Simulation summary

Q: What does r2SCAN+D3(BJ) give for W₄Mo₂TaNb₂ (space group C2/m) (remark: doubtful: it includes the strain energy of another functional's geometry)?
A: The energy relative to the composition-weighted average of Nb₂TaW₆ and Nb₂TaMo₆ in their C2/m forms is -0.214 meV/atom.